Calculated properties

[HSE03] tetragonal Sn3InSe4(110) slab (space group No. 123), slab thickness = 8.9 Å (remark: doubtful: it includes the strain energy of another functional's geometry): γ_surf = 0.21 J m-2
[PET-OMat-S (machine-learned potential)] tetragonal Ru2LaGe2(100) slab (space group No. 139), slab thickness = 6.4 Å: γ_surf = 1.67 J m-2
[DFT-r2SCAN] monoclinic WNiO4(010) slab (space group No. 14), slab thickness = 7.0 Å: γ_surf = 0.95 J m-2
[DFT-r2SCAN] hexagonal Ir3RuLa2(10-10) slab (space group No. 194), slab thickness = 14.1 Å: γ_surf = 1.67 J m-2
[DFT-HSE06] triclinic ordered Sr0.7Ca0.3(100) slab (space group No. 2), slab thickness = 11.1 Å (remark: doubtful: it includes the strain energy of another functional's geometry): γ_surf = 0.42 J m-2
[DFT-PBEsol] hexagonal Cu2Co(11-20) slab (space group No. 187), slab thickness = 7.4 Å: γ_surf = 2.21 J m-2
[DFT-r2SCAN] orthorhombic SrO2(110) slab (space group No. 71), slab thickness = 9.1 Å: γ_surf = 0.51 J m-2
[MACE-MPA-0 (machine-learned potential)] BaPt4Si4 (space group I4/m), (100) surface, 16.9 Å film: γ_surf = 1.17 J m-2